## MoCpCl adsorbed on Mo(110)
rev-vdW-DF2 results
minimum Mo-Mo bond length between adsorbate and surface: 2.43 Å
smallest bond length between C of the adsorbate and Mo of the surface: 2.16 Å
smallest bond length between Cl of the adsorbate and Mo of the surface: 2.56 Å
Mo–C bond distance in the adsorbate: 2.40 Å
length of the longest C-C bond within the adsorbed species: 1.51 Å
Mo–Cl bond distance in the adsorbate: 2.42 Å